DFT results

According to transition-state theory on rev-vdW-DF2//r²SCAN+rVV10, the reaction Ge-H* + MoCl5 → Ge-Cl* + MoHCl4 on H-terminated Si₀.₅Ge₀.₅(100)-(2×1) (one H per dimer atom) (1.22 nm² cell, gas at 10 Pa) (remark: this method missed its lab check on sticking probabilities; one random arrangement of the alloy; with estimated vibrations) has a decadic logarithm of the rate coefficient in s⁻¹ for reaction out of the adsorbed state at 250 °C of 6.5.